Calculated properties

Within r2SCAN meta-GGA, ordered NiSi0.25Ge0.75 (space group Pm, #6) (remark: doubtful: it includes the strain energy of another functional's geometry) is found to have a ΔH_mix relative to NiGe (Pnma) and NiSi (Pnma) of 7.832 meV/atom.